Simulation summary

Hf7ZrN8 [P-1] by DFT-PBEsol => near-Fermi-level density of states (DOS, window half-width ≈ 0.4 eV) 0.308 states/eV per atom
Pd6NbCa [P4/mmm, no. 123] by DFT (LDA) (remark: doubtful) => near-Fermi-level density of states (DOS, window half-width ≈ 0.4 eV) 0.503 states/eV per atom